First-principles data

Within HSEsol, the (110) surface of Hg2SeTe [Pmc21] (11.6 Å film) is found to have a computed bandgap energy of 0.9 eV.
Within DFT (PBE), FeCo2(0001) surface [P-3m1] (18.5 Å thick film) is found to have an average distance from each atom to its closest neighbor of 2.495 Å, an extent of the slab's atomic coordinates along the surface normal of 16.44 Å and a shortest interatomic contact of 2.479 Å.